DFT results

According to r²SCAN+SOC, a (001)-oriented surface of rock-salt ZrN [Fm-3m, no. 225] (4.6 Å thick) has a DOS within ~0.2 eV of EF of 0.459 states/eV per atom.
At the PBE level, Sc2InAlN4 [C2/m, no. 12] shows a calculated VBM–CBM gap of 1.59 eV.
According to PBE, a P_O center (next to 2 Ta) in Ba2ScTaO6 [Amm2, no. 38] (8.33% P doping) has a net spin magnetization integrated over the cell of 0.934 μB and a maximum atom-resolved spin moment of 0.357 μB.
According to WC, a neutral V_W center in WC-type WN (36-atom simulation cell) has a DOS within ~0.4 eV of EF of 0.430 states/eV per atom.
According to PBE, a 2D form of Sb2Se2Te [R3m, no. 160] (2-layer stack) (remark: doubtful) has an ionization potential (IP) of 4.39 eV.
At the r²SCAN level, a neutral V_Ir center in WIrO4 [I41md, no. 109] (24-atom simulation cell) shows an average outward movement of the atoms coordinating the defect site of 0.116 Å and a maximum host-atom displacement Δr_max of 0.196 Å.
At the LDA level, a (100)-oriented surface of Mn2FeSn [Ama2, no. 40] (6.3 Å thick) shows a vacuum work function of 4.77 eV.
At the r²SCAN level, an O_N center (site 10 of 16) in Si5Ge7N16 [P1, no. 1] (sublattice concentration 1/16) (remark: doubtful: it includes the strain energy of another functional's geometry) shows an energy of substitution of -0.12 eV.
According to PET-OMat-S+D3(BJ) (machine-learned potential), W2Se3Te [Pmn21, no. 31] has a formation enthalpy of -0.42 eV atom⁻¹.
At the PBE level, a (110)-oriented surface of TaWMo2 [Fm-3m, no. 225] (6.7 Å thick) shows a DOS within ~0.2 eV of EF of 1.037 states/eV per atom.
At the PBEsol level, the (100) surface of Na3VO4 [I-42m] (10.0 Å film) shows a CBM depth below vacuum of 2.53 eV.
According to B3LYP, Al3PAs2 [P3m1, no. 156] has a calculated max. energy gap near EF of 2.735 eV and a calculated energy gap between occupied and unoccupied states of 2.735 eV.
At the r²SCAN level, a (100)-oriented surface of ZrTiO4 [Pmn21, no. 31] (7.8 Å thick) shows a CBM depth below vacuum of 3.34 eV.
According to r²SCAN, Sc2InAl3Mg3O12 [Cm, no. 8] has a crystallographic density Dx of 3.994 g/cm³, an average nearest-neighbour interatomic distance of 1.930 Å, a lattice parameter a of 5.639 Å, a cell length b of 9.768 Å, a c-axis lattice parameter of 8.522 Å and a cell angle beta (conventional cell) of 102.7 °.
At the PBE+D3(BJ) level, a (11-20)-oriented surface of KInS2 [R-3m, no. 166] (7.9 Å thick) (remark: doubtful: it includes the strain energy of another functional's geometry) shows a surface formation energy of 0.42 J m-2.
According to HSE06@PBE, the (010) surface of In2GaAlN4 [Cm] (5.0 Å film) has an ionization potential (IP) of 6.06 eV.
At the SevenNet-l3i5 (machine-learned potential) level, a neutral V_Hf center (site 3 of 4) in MgHf2Zr [Pmm2, no. 25] (24-atom supercell, elemental reference states) shows an E_f of 1.90 eV.
According to PBEsol, a slab cut parallel to the (001) plane of HfZrSi2 (ca. 12 Å thick, in the ordered crystal's own setting, outermost Zr sites occupied by Sc) has a vacuum work function of 3.15 eV.
According to PET-MAD-S 1.6 (machine-learned potential), a (11-20)-oriented surface of In2NAs [R3m, no. 160] (3.9 Å thick) has a surface formation energy of 0.37 J m-2.
At the r²SCAN level, a neutral V_Ge center (site 2 of 3) in Si4CGe3 [R3m, no. 160] (32-atom simulation cell) shows a DOS within ~0.4 eV of EF of 0.147 states/eV per atom.
At the r²SCAN+D3(BJ) level, a neutral V_S center (site 2 of 2) in SnSSe [P3m1, no. 156] (24-atom supercell, elemental reference states) (remark: doubtful: it includes the strain energy of another functional's geometry) shows an E_f of 1.92 eV.
According to PBE, CsCrS2 [R-3m, no. 166] has a calculated VBM–CBM gap of 0.98 eV.
At the LDA level, a neutral Nb_Ta center in MgTaNbO6 [P42nm, no. 102] (36-atom supercell, elemental reference states) (remark: doubtful: it includes the strain energy of another functional's geometry) shows an E_f of 0.62 eV.
According to PBEsol, Sn2SiGe3 [Cm, no. 8] (remark: doubtful) has a modulus of rigidity (Hill average) of 37.14 GPa, a VRH Young's modulus of 92.56 GPa, a VRH Poisson's ratio of 0.246, an empirical-model Hv of 5.608 GPa, a longitudinal acoustic velocity (polycrystalline average) of 4.633 km s⁻¹ and a polycrystalline shear wave velocity of 2.688 km s⁻¹.
According to PBEsol, a (010)-oriented surface of NaLiY2Se4 [C2/m, no. 12] (10.1 Å thick) has a surface formation energy of 0.83 J m-2.
At the rev-vdW-DF2 level, a (001)-oriented surface of CoNi [Fd-3m, no. 227] (5.2 Å thick) shows a DOS within ~0.2 eV of EF of 1.496 states/eV per atom, a spin polarisation near the Fermi level of -69.45 % and a maximum atom-resolved spin moment of 1.832 μB.
At the PBEsol level, a (101)-oriented surface of LaRu2P2 [I4/mmm, no. 139] (3.8 Å thick) shows a DOS within ~0.2 eV of EF of 1.189 states/eV per atom.
At the WC level, Li3Ag [P63/mmc] shows a formation enthalpy of -0.14 eV atom⁻¹.
At the rev-vdW-DF2 level, a 2D form of WMoTe4 [Pmma, no. 51] (layer count 1) shows an effective mass of electrons of 0.46 m_e.
At the PBE level, YScInN3 [Imm2, no. 44] shows an average volume per atom of 13.1 Å3/atom.
At the TPSS level, Ca2N [R-3m] shows a DOS within ~0.4 eV of EF of 0.306 states/eV per atom.
At the r²SCAN level, a (100)-oriented surface of In3NAs2 [I-4m2, no. 119] (8.1 Å thick) shows an average nearest-neighbour interatomic distance of 2.384 Å, a slab thickness between the outermost nuclei of 6.872 Å and a smallest interatomic separation of 2.131 Å.